Simulation summary

Formula, Space group, System, Functional, Result, expt.
BaTa2O6, P-31m, -1.5% biaxial strain in the (11-20) plane, DFT-LDA, computed lowest direct band-gap energy E_dir 4.360 eV, "unstrained BaTa2O6 (tetragonal, P4/mbm): band gap = 3.8 eV"
ordered SbSeBr0.25Cl0.75, Cm, -, r2SCAN+D3(BJ), effective mass of electrons 0.31 m_e, -